{"formula": "gallium antimonide", "sg": "I-4m2", "case": "at a (001) biaxial strain of +3%", "xc": "PBEsol", "lattice constant a [Å]": 4.452, "lattice constant c [Å]": 5.935}
{"formula": "Ti2MoIrSi4", "sg": "Pm", "case": "neutral Ir antisite on the Mo site, cell size N_atoms = 32", "xc": "r2SCAN", "remark": "doubtful: the average over energy may be far from the value at the Fermi level itself, and can even change the other way", "density of states within about 0.4 eV of the Fermi level [states/eV per atom]": 0.497}
{"formula": "iron trigallide", "sg": "P42/mnm", "case": "Ge on the Ga site (3-fold site), dopant: Ge, 4.17%", "xc": "PBEsol", "lattice constant a [Å]": 6.205, "lattice constant c [Å]": 6.463, "mean distance from the doped site to its 3 nearest neighbours [Å]": 2.380, "change in volume per atom [%]": -0.164}
{"formula": "TaWN2", "sg": "P-6m2", "case": "(11-20) surface, 4.4 Å film", "xc": "PBE", "mean distance to the nearest neighbour [Å]": 2.108, "distance between the film's outermost nuclei [Å]": 2.773, "shortest distance between two atoms [Å]": 2.069}
{"formula": "Li2TaNbO6", "sg": "R3", "case": "Zr on the Nb site, substituted fraction x = 1/4", "xc": "PBEsol", "remark": "doubtful: it includes the strain energy of another functional's geometry", "substitution energy [eV]": 0.80}
{"formula": "In2Al2S5O", "sg": "C2", "xc": "PBEsol", "lattice constant a [Å]": 10.73, "lattice constant b [Å]": 6.114, "lattice constant c [Å]": 6.413, "density [g/cm³]": 4.303, "mean distance to the nearest neighbour [Å]": 2.249, "β of the conventional cell [°]": 122.5}
{"formula": "Mg2H2O3", "sg": "P-3m1", "case": "2D sheet, layer count 2", "xc": "HSE06@PBE", "ionization energy [eV]": 5.12}
{"formula": "rutile-type silica (100)", "case": "t_film = 10.6 Å", "xc": "LDA", "ionization energy [eV]": 9.06, "observed": "SiO2 (amorphous): ionisation energy 9.4 eV"}
{"formula": "AlGaP2", "sg": "P-4m2", "xc": "PBE", "volume [Å³/atom]": 20.9}
{"formula": "Fe5Ni2", "sg": "C2/m", "xc": "PBEsol", "shortest distance between two atoms [Å]": 2.414}
{"formula": "Hf2ZrN4", "sg": "Fd-3m", "xc": "revPBE", "hole mass (harmonic mean over directions) [m_e]": 0.622, "energy of mixing from Hf3N4 and Zr3N4 in the Fd-3m structure [meV/atom]": -12.69}
{"formula": "titanium", "case": "(111)-oriented slab, approximately 14 Å thick, with Ta on the outermost Ti sites", "xc": "PBE", "density of states within about 0.2 eV of the Fermi level [states/eV per atom]": 1.660}